{"formula": "AlN(0001) with 0.75 ML OH and 0.25 ML H2O on the top-layer Al atoms", "case": "band of the torsion of OH2 bonded to Al (mixed with the Al-O stretch of OH bonded to Al; one mode per cell), slab model with a cell area of 1.0 nm²", "xc": "rev-vdW-DF2", "remark": "the slab has an unscreened polarization field", "harmonic wavenumber [cm-1]": 750}
{"formula": "O3(ads) → O2(ads) + O(ads) on Ru(0001) at a PF3 precoverage of 2.9 nm⁻²", "case": "periodic surface cell of 1.02 square nanometres", "xc": "RPBE//rev-vdW-DF2", "remark": "an adsorbed state may be short-lived; only a state on top of the layer, and a chemisorbed one may have been missed; it may split as it lands; no saddle was found on the path", "energy of the proposed path's top above the adsorbed reactant [eV]": 0.03}
{"formula": "ordered Hf0.5Zr0.5O2", "sg": "Pc, #7", "case": "F-on-O substitution neighboring a F-on-O substitution, polar orthorhombic phase, Hf and Zr in alternate (001) planes, charge -1, spin 1/2, on the O site with 1 Hf and 2 Zr at a mean 2.11 Å and the O site with 1 Hf and 2 Zr at a mean 2.11 Å, about C1 symmetry, nucleus: Zr with 6 O at 2.09 to 2.55 Å and 1 F at 2.14 Å, 3.31 Å from the atom with the most spin", "xc": "hybrid DFT (HSE06)", "remark": "hardly checked against measurements for such a metal; this charge is never the stable one; much of the isotropic part may be the PAW potential's error; the isotropic part is numerically unsure by about 3 MHz; the orbital term is left out, and may be large; the isotropic part lacks core polarization", "isotropic ⁹¹Zr hyperfine coupling a [MHz]": -30.3}
{"formula": "monoclinic Ga2O3", "case": "N-on-O substitution neighboring an interstitial H atom, O site with Ga coordination number 3 and average bond distance 1.91 Å, supercell moment 1 μB for charge +3, 0 μB for charge +2, metastable atomic arrangement for charge +2", "xc": "DFT (r2SCAN)", "remark": "the pair isn't bound at some charges; from an extrapolated curve; such barriers missed their lab check, and real ones can be far lower", "Marcus capture barrier (electron capture at charge +3) [eV]": 0.04}
{"formula": "ordered In0.5Al0.5P", "sg": "P-4m2, #115", "case": "Mn-on-In substitution", "xc": "DD-RSH-CAM", "remark": "this method missed its lab check", "highest stable charge [e]": 0.00, "lowest stable charge [e]": -1}
{"formula": "gas-phase reaction TiCpF3 → TiCpF2 + F", "xc": "a collision-limit estimate on r2SCAN-D4//PBE0-D3(BJ)", "remark": "not checked against measurements", "log10 of an upper bound on the high-pressure rate constant in s⁻¹ (200 °C)": -42.7, "log10 of an upper bound on the high-pressure rate constant in s⁻¹ (300 °C)": -32.2, "log10 of an upper bound on the high-pressure rate constant in s⁻¹ (400 °C)": -24.9}
{"formula": "adsorbate-free Rh(111)", "case": "band of the in-plane vibration of H bonded to three Rh (the lower in wavenumber of 2 such; 2 modes per cell) at the reacting site after the step H2 → H* + H* (H2 dissociates at a bond to H), slab model with a cell area of 1.0 nm²", "xc": "rev-vdW-DF2", "remark": "not checked against measurements; the product may have lower forms", "infrared intensity (per cell, field normal to the surface) [km/mol]": 0.0}
{"formula": "sulfur vacancy with an added hydrogen atom near the interface of amorphous HfO2 deposited on monolayer MoS2", "case": "distance to interface 1 = 1.5 Å, in 1L-MoS2", "xc": "TASK", "remark": "one site in one model; shallow levels aren't counted; the passivant doesn't stay bonded at the defect; its depth differs with its charge; a broken-symmetry spin state", "stable charge with the Fermi level at the VBM of monolayer MoS2 [e]": 1, "stable charge with the Fermi level at the CBM of monolayer MoS2 [e]": -1}
{"formula": "amorphous In-Zn oxide (In:Zn = 1:1)", "case": "O atom (bonded to 3 In and 1 Zn; 3.36 Å from the defect) at an O vacancy with one H 2.3 Å away (charge -1; as H on metal; the missing O was bonded to 1 In and 3 Zn; the metals nearest to the vacant site are In at 1.5 Å, Zn at 1.7 Å, Zn at 1.9 Å, Zn at 2.4 Å and Zn at 3.4 Å)", "xc": "DFT (r2SCAN)", "remark": "not checked against measurements; a learned potential made the glass; it may ionize in a larger cell; metals trap two of the electrons, and in HSE06 such forms are almost never as stable as charge +1; without the cell's charged background, about 0.2 eV higher per unit of positive charge; with the core hole its sign may differ", "initial-state O 1s binding-energy shift (relative to its element's mean in the defect-free film) [eV]": 0.28, "initial-state O 1s binding-energy shift (relative to the same atom without the defect) [eV]": -0.03}
{"formula": "N diffusion along the Σ9 (221)[1-10] symmetric tilt grain boundary in bcc Mo", "xc": "RPBE", "remark": "the same calculation in r2SCAN missed its lab check", "energy of the substitutional N above the most stable state of N there [eV]": 0.43, "energy of the interstitial N above the most stable state of N there [eV]": 0.00}
{"formula": "vacant O site near the interface of orthorhombic-phase HfO2(100) on amorphous Al2O3", "case": "0.0 Å into the amorphous Al2O3 from interface 1, total charge +1, reaction: H in the O vacancy → the vacancy + H on a nearby anion", "xc": "HSE06 + transition-state theory with a kT/h prefactor", "remark": "one path at one site in one model; not checked against measurements", "log10 of the zero-point-corrected forward rate per second (at 125 °C)": -20.2, "log10 of the zero-point-corrected forward rate per second (at 400 °C)": -6.5}
{"formula": "SiBrCl2(ads) → SiBrCl(ads) + Cl(ads) on HfSi(210) (Si termination, b < c < a setting)", "xc": "r2SCAN+rVV10//rev-vdW-DF2", "remark": "not checked against measurements", "reaction energy (each species adsorbed separately) [eV]": -0.32}
{"formula": "anatase TiO2", "case": "Cr-on-Ti substitution, charge +2, spin 1, about Cs symmetry, nucleus: O with 1 Cr at 1.78 Å and 2 Ti at 2.02 Å, 1.78 Å from the atom with the most spin", "xc": "hybrid DFT (HSE06)", "remark": "a lower, rearranged state exists; the ground state is unsure", "isotropic ¹⁷O hyperfine coupling a [MHz]": 2.58, "axial ¹⁷O hyperfine coupling b (A∥ = a + 2b) [MHz]": -4.08, "quadrupole coupling eQVzz/h of ¹⁷O [MHz]": -2.28, "field-gradient asymmetry η": 0.07, "net spin on the atom (in its Voronoi cell) [electrons]": -0.033, "net s spin on the atom (in its PAW sphere) [electrons]": -0.001}
{"formula": "amorphous 3:1:1 indium-gallium-zinc oxide", "case": "Ga atom (bonded to 4 O at 1.81 to 1.94 Å), pristine, quenched model 7", "xc": "r2SCAN with semicore states", "remark": "such values missed their lab check; a learned potential made the glass", "quadrupole coupling C_Q of ⁷¹Ga [MHz]": 29.1}
{"formula": "amorphous 1:2:1 indium-gallium-zinc oxide", "case": "Ga atom (bonded to 4 O; to 5 O without the defect; 3.63 Å from the defect) at an O vacancy with one H 3.3 Å away (charge -1; as H on metal; the missing O was bonded to 2 Ga and 1 Zn; the metals nearest to the vacant site are In at 1.5 Å, Ga at 1.8 Å, Zn at 2.1 Å, In at 3.2 Å and Ga at 3.3 Å)", "xc": "HSE06 on r2SCAN geometries", "remark": "such values missed their lab check; a learned potential made the glass; metals trap two of the electrons, and in HSE06 such forms are almost never as stable as charge +1", "quadrupole coupling C_Q of ⁷¹Ga [MHz]": 16.2}
{"formula": "YAG (Y3Al5O12)", "sg": "Ia-3d", "case": "Mg on Y's site", "xc": "DD-RSH-CAM", "remark": "the carriers may be the host's own; a charge may not be stable; the host's gap may be too wide; this method missed its lab check", "transition level above valence band (+2/+1) [eV]": 1.34, "transition level above valence band (+1/0) [eV]": 2.05}